formula, space group, case, theory, result
TaMoS4, -, "sheet, on the lattice of TaMoSe4", DFT (PBEsol), mean distance to the nearest neighbour 2.439 Å; height between the outermost atoms 3.035 Å; mean distance from the S site to its 3 nearest neighbours 2.452 Å
LiInHf2O6, Pmm2, -, DFT (PBEsol), lattice constant a 3.545 Å; lattice constant b 7.933 Å; lattice constant c 4.967 Å; density 6.831 g/cm³; mean distance to the nearest neighbour 2.002 Å